DFT results

Task: estimate the HISS result for V_Si near the SiO2/Si0.75Ge0.25(001) interface (Si0.75Ge0.25 pseudomorphic to Si) (7.8 Å deep in Si0.75Ge0.25 from interface 1, site coordinated by 1 Ge and 3 Si) (remark: one site in one model; shallow levels aren't counted).
Answer: thermodynamically stable charge state for EF at the Si0.75Ge0.25 valence band maximum 1 e and q (EF at Si0.75Ge0.25 CBM) -2 e

Q: What does LAK on r2SCAN geometries give for an In atom (bonded to 6 O; 2.97 Å from the defect) at interstitial H (charge +1; as a hydroxyl; nearest metals Zn at 2.4 Å, In at 2.5 Å, In at 2.6 Å, In at 2.7 Å and In at 3.0 Å) in amorphous In-Ga-Zn oxide (In:Ga:Zn = 5:1:6) (remark: such values missed their lab check, which had only other elements; a learned potential made the glass; the structure isn't a minimum in HSE06)?
A: The C_Q(¹¹⁵In) is 193 MHz.

Task: estimate the r2SCAN+rVV10 result for the band of the in-plane vibration of H bonded to three Mo (mixed with the up-and-down vibration of H bonded to three Mo; the 3rd highest in wavenumber of 3 such; 2 modes per cell) at the reacting site after the step SiH3* → SiH2* + H* (earlier: SiH4 dissociates at its bond to H) on bare (110)-oriented Mo (slab model with a cell area of 1.1 nm²) (remark: not checked against measurements; the product may have lower forms).
Answer: IIR per cell (E ⊥ surface) 0.3 km/mol

Task: estimate the TASK on r2SCAN geometries result for hafnium-doped anatase TiO2 (I41/amd), 1.56% Ti-site substitution, 4.6×10²⁰ cm⁻³ (periodic charge-neutral doping, pristine r2SCAN lattice constants, SOC not included) (remark: not checked against measurements).
Answer: root-mean-square matrix element for electron scattering by dopants, multiplied by the cell volume, at wavevector transfer 0.66 Å⁻¹ and 0.12 eV from the band edge 37 eV Å³